{"compound": "orthorhombic TiO2 (010)", "space_group": "Pnma, no. 62", "system": "9.4 Å film", "method": "DFT (PBE)", "IP [eV]": 7.3, "experiment": "TiO2 (anatase, I41/amd): ionisation energy = 7.3 eV (valence band maximum relative to vacuum)"}
{"compound": "monoclinic Ga3P2As (010)", "space_group": "Cm, no. 8", "system": "11.7 Å film", "method": "PBE0@PBE", "IP [eV]": 5.9}